Computed values

Crystal	Symmetry	Case	Functional	Remark	Vertical shift from the bulk lattice site (positive towards the vacuum) [Å]	Displacement parallel to the surface from the ideal bulk site [Å]	QTAIM atomic charge [e]	Nearest-neighbour B-B distance [Å]
BP (boron phosphide)	F-43m	(100) surface plane, 18.1 Å slab, relaxed (1×1) cell, cleaved between planes 1.13 Å apart, P- and B-terminated faces, B atom 1.12 Å below the topmost atom of the B-terminated face	r2SCAN	may depend on the slab's thickness	-1.31	1.61	-0.07	1.74